Simulation summary

crystal  symmetry  case  theory  remark  result
rutile tin dioxide  P42/mnm  Nb_Sn-Zn_Sn complex, charge +1, spin 1, about C1 symmetry, nucleus: Sn with 6 O at 2.02 to 2.20 Å, 4.93 Å from the atom with the most spin  PBEsol on HSE06 geometries  not a gapped ground state in this method; the isotropic part lacks core polarization  isotropic ¹¹⁹Sn hyperfine coupling a 96.4 MHz; axial ¹¹⁹Sn hyperfine coupling b (A∥ = a + 2b) 1.71 MHz
alpha-tellurium dioxide  P41212  Au_i defect  G₀W₀@r2SCAN + r2SCAN relaxation energies  a lower state may be missing; spin-orbit coupling matters here, and is left out; less sure for a partly filled d or f shell; the carriers may be the host's own; the host's gap may be too narrow; not converged with the cell's size; not checked against measurements  transition level above valence band (+1/-1) 2.63 eV
alpha-Al2O3  R-3c  Ga on Al's site next to Zr on Al's site, charge -1, atom: Ga with 3 O at 1.92 Å, part of the defect  PBEsol ΔSCF on r2SCAN geometries  such values missed their lab check, which had only other elements  core-level Ga 2p binding-energy shift (relative to Ga on Al's site at charge 0) -2.02 eV
amorphous In-Ga-Zn oxide (In:Ga:Zn = 3:2:1)  -  Ga atom (bonded to 4 O; 3.48 Å from the defect) at an O vacancy (charge +2; the missing O was bonded to 1 In, 2 Ga and 1 Zn; nearest metals Zn at 2.4 Å, Ga at 2.5 Å, In at 2.8 Å, Ga at 2.9 Å and Ga at 3.5 Å)  r2SCAN  such values missed their lab check; a learned potential made the glass  quadrupole coupling C_Q of ⁷¹Ga 3.2 MHz; field-gradient asymmetry η 0.33
zircon-type ZrSiO4  -  V_O-V_Si complex, charge -1, spin 1/2, about C1 symmetry, nucleus: O with 2 Zr at 2.07 to 2.15 Å and 1 O at 2.23 Å, with the most spin  PBEsol on HSE06 geometries  this charge is never the stable one  isotropic ¹⁷O hyperfine coupling a -39.8 MHz; axial ¹⁷O hyperfine coupling b (A∥ = a + 2b) -112 MHz; quadrupole coupling eQVzz/h of ¹⁷O -12.3 MHz; net spin on the atom (in its Voronoi cell) 0.762 electrons
elementary step Al(CH3)2Cl2* → Al(CH3)Cl2* + CH3* on RuAl(110) with mixed Al/Ru termination  -  -  harmonic transition-state theory on r2SCAN+rVV10//rev-vdW-DF2  the same calculation in rev-vdW-DF2 missed its lab check on barriers; the slab's lower magnetic state isn't used; further bonds break past the saddle  log10 of the backward rate constant in s⁻¹ (300 °C, per site at unit coverages) 6.7
w-aluminum nitride  -  Be_Al-O_N complex, charge 0, atom: Be with 3 N at 1.72 Å, part of the defect  r2SCAN ΔSCF  such values missed their lab check, which had only other elements; functionals differ on Be's initial-state shifts  initial-state part of the Be 1s shift (relative to Be on Al's site at charge -1) 0.55 eV; final-state (screening) part of the Be 1s shift (relative to Be on Al's site at charge -1) 0.34 eV
gaseous Ta(N(CH3)2)(CH3O)4  -  -  ωB97X-D3(BJ)  -  dipole moment 0.07 D
hexagonal boron nitride  -  Si_B-V_N complex, at the measured lattice, charge -1, spin 1/2, about C2 symmetry, nucleus: B with 3 N at 1.42 to 1.44 Å, 2.68 Å from the atom with the most spin, mean of 2 alike  HSE06  in a test radical the isotropic part was over 25% off the all-electron value  isotropic ¹¹B hyperfine coupling a 1.55 MHz; axial ¹¹B hyperfine coupling b (A∥ = a + 2b) 1.03 MHz
amorphous In-Zn oxide (In:Zn = 1:1)  -  In atom (bonded to 5 O; 2.83 Å from the defect) at interstitial H (charge -1; as a hydroxyl; nearest metals In at 2.5 Å, In at 2.7 Å, In at 2.8 Å, In at 2.8 Å and In at 3.1 Å)  r2SCAN  such values missed their lab check, which had only other elements; a learned potential made the glass; it may ionize in a larger cell; metals trap two of the electrons, and in HSE06 such forms are almost never as stable as charge +1  quadrupole coupling C_Q of ¹¹⁵In 144 MHz; field-gradient asymmetry η 0.65
Ti-site co-doped Ruddlesden-Popper Sr5Ti4O13 (1 Al + 1 Nb per 2-formula-unit cell)  -  minimum-energy arrangement found, unstressed, SG C2, Ruddlesden-Popper parent axes a ≤ b, single domain, T = 0 K, fixed strain  r2SCAN+rVV10 with PBEsol's Born charges and ε∞  this method missed its lab check  permittivity between fields of ±1 MV/cm (along a) 104; polarization induced by 1 MV/cm (along a) 9.12 μC/cm²; energy density stored at 1 MV/cm (along a) 4.06 J/cm³
non-crystalline In–Ga–Zn oxide with [In]:[Ga]:[Zn] = 1:2:1  -  Ga atom (neighbours O at 1.84, 1.85 and 1.86 Å; H at 1.62 Å; nearest metal Zn at 3.00 Å; 1.62 Å from the defect) at an O vacancy holding two H (charge +2; as one H on metal and a hydroxyl; the missing O was bonded to 2 Ga and 1 Zn; nearest metals Ga at 1.7 Å, Zn at 2.1 Å, Ga at 2.9 Å, Ga at 3.1 Å and Zn at 3.3 Å)  LAK on r2SCAN geometries  such values missed their lab check; a learned potential made the glass; includes a lasting rearrangement of the glass  quadrupole coupling C_Q of ⁷¹Ga 11.9 MHz; field-gradient asymmetry η 0.86